YNbO4 [I41/amd]
functional: DFT (r2SCAN)
remark: without LO-TO splitting
highest phonon wavenumber at q = 0 (without LO–TO splitting): 907 cm⁻¹
experimental value: YNbO4 (M fergusonite (monoclinic), C2/c): highest zone-centre phonon = 832 cm⁻¹ (Raman-active modes only, Raman spectroscopy)

theta-Al2O3 [No. 12], at 300 K
functional: DFT (r2SCAN)
phonon frequency below which 50% of the heat is carried for a grain size of 100 nm: 218 cm⁻¹
phonon frequency below which 90% of the heat is carried for a grain size of 100 nm: 416 cm⁻¹

double perovskite Sr2TbRuO6, at 600 K
functional: DFT (r2SCAN)
lattice thermal conductivity (κl) along [100]: 1.7 W/mK
lattice thermal conductivity along [010]: 1.7 W/mK
κph ∥ c: 1.7 W/mK

orthorhombic AgPS [No. 62]
functional: DFT (r2SCAN)
frequency of the highest polar LO mode: 527 cm⁻¹

NiMn2O8 [P-3]
functional: r2SCAN+U+rVV10 and HSE06
band center of the strongest IR absorption: 921 cm⁻¹
band strength A of the most intense IR absorption: 3224 km/mol
summed IR intensity ΣI_IR: 4692 km/mol
frequency of the highest polar LO mode: 1068 cm⁻¹

orthorhombic C2H8Cl2MnN4O2 [No. 45]
functional: r2SCAN+rVV10 and HSE06
ε∞: 2.66
ε_ionic: 3.70
index of refraction: 1.63
birefringence magnitude: 0.045
optical reflectivity at photon energies below Eg: 0.058
electronic polarizability αe: 17.1 Å³ per formula unit

monoclinic FeTh2Se5 [No. 15], at 600 K
functional: DFT (r2SCAN)
median MFP of heat-carrying phonons: 9.6 nm
median heat-carrier speed: 1.9 km/s
median lifetime of heat-carrying phonons: 4.1 ps

orthorhombic K2SrCdSb2 [No. 26]
functional: HSE06 + SOC
Seebeck coefficient along a at zero doping and T = 600 K: -386 μV/K
Seebeck coefficient along a at zero doping and T = 900 K: -280 μV/K
intrinsic Seebeck coefficient along the b axis at 600 K: -615 μV/K
intrinsic Seebeck coefficient along the b axis at 900 K: -434 μV/K
thermoelectric power of the undoped crystal parallel to the c axis at 600 K: -190 μV/K
thermoelectric power of the undoped crystal parallel to the c axis at 900 K: -141 μV/K

monoclinic Bi2WO4(TeO3)2 [No. 15], n-type conduction
functional: r2SCAN + SOC
thermoelectric power (TEP) at 900 K with doping of 1e+18 per cubic centimetre: -698 μV/K
thermoelectric power (TEP) at 900 K with doping of 1e+19 per cubic centimetre: -500 μV/K
thermoelectric power (TEP) at 900 K with doping of 1e+20 per cubic centimetre: -302 μV/K
thermoelectric power (TEP) at 900 K with doping of 1e+21 per cubic centimetre: -109 μV/K

MnCr2Se4 [C2/m], at 600 K
functional: DFT (r2SCAN)
median speed of heat-carrying phonons along the highest-κ direction: 1.7 km/s
median lifetime of phonons carrying heat along the best-conducting direction: 3.7 ps

Ag2In2SiSe6 [Cc]
functional: HSE06 + SOC
carrier concentration n = p in the undoped material at 900 K: 6.7e+15 cm^-3

rhombohedral AgCrTe2 [No. 160]
functional: r2SCAN+rVV10
average phonon frequency ⟨ω⟩: 124 cm⁻¹
θD (from mean phonon frequency): 238 K
widest gap in the phonon density of states: 31 cm⁻¹
E_ZPE: 23.1 meV/atom
heat capacity per unit mass at constant volume and 298 K: 0.232 kJ/(kg K)